Simulation summary

compound & symmetry & case & functional & theoretical band gap [eV] & experimental value \\
\hline
AlInO$_3$ & Imma & biaxially strained by +2% in the (010) plane & GLLB-SC & 3.38 & - \\
AgAu$_4$ & R$\bar{3}$m & - & DFT-r2SCAN & 0.00 & - \\
PbTiO2Se & P4/mmm & - & WC & 0.00 & - \\
ordered W$_{0.75}$Mo$_{0.25}$B$_2$ & P3m1 & sheared by +1.12% between the [11$\bar{2}$0] and [1$\bar{1}$00] axes & DFT-PBE & 0.00 & - \\
PdSi$_4$Ti$_2$W & Pm & - & DFT-PBE & 0.00 & - \\
Hf$_2$KLaO$_6$ & Amm2 & - & DFT-r2SCAN & 4.10 & - \\
AgInTe$_2$ & P$\bar{4}$2$_1$m & - & DFT (LDA) & 0.00 & AgInTe2 (chalcopyrite, I-42d): band gap = 0.96 eV \\
B$_4$GeZn & Pmmm & - & DFT-r2SCAN & 0.00 & - \\